DFT results

In3Ga3STe5 (Cm), sheet, 1 layer | rVV10 | energy of formation: -0.26 eV per atom
Co2Ag2CuRu (C2/m) | HSE06 (remark: doubtful: it includes the strain energy of another functional's geometry) | energy of formation: 0.26 eV per atom
HfTiS4 (C2/m), sheet, 1 layer | LDA (remark: doubtful: it includes the strain energy of another functional's geometry) | energy of formation: -1.51 eV per atom
BaSr₂CaZr₂Ti₂O₁₂ (R3m, rhombohedral) | SevenNet-l3i5 (machine-learned potential) | energy of formation: -3.14 eV per atom
In4Te3S (Pm) | PET-MAD-S 1.6+D3(BJ) (machine-learned potential) (remark: doubtful: it relaxed to a cell whose proportions differ from the given one's by over 8%) | energy of formation: -0.48 eV per atom
MnCu₃Fe₆Al₆ (C2, monoclinic) | MACE-MPA-0 (machine-learned potential) | energy of formation: -0.19 eV per atom
Mn₂FeAs (F4̄3m, cubic) | LDA (remark: doubtful: it includes the strain energy of another functional's geometry) | energy of formation: -0.10 eV per atom
Zr₆GeSb₂ (P6̄2m, hexagonal) | BEEF-vdW (remark: doubtful: it includes the strain energy of another functional's geometry) | energy of formation: -0.67 eV per atom
SnGe₂Si₂C (Cm, monoclinic) | LDA (remark: doubtful: it includes the strain energy of another functional's geometry) | energy of formation: 0.35 eV per atom
CaIrP (I4₁md, tetragonal) | vdW-DF2 (remark: doubtful: it includes the strain energy of another functional's geometry) | energy of formation: -0.97 eV per atom
TiVWCo₉ (R3m, rhombohedral) | PET-OMat-S (machine-learned potential) | energy of formation: -0.18 eV per atom
Ti2TaZn6 (P6/mmm) | optPBE-vdW (remark: doubtful: it includes the strain energy of another functional's geometry) | energy of formation: -0.09 eV per atom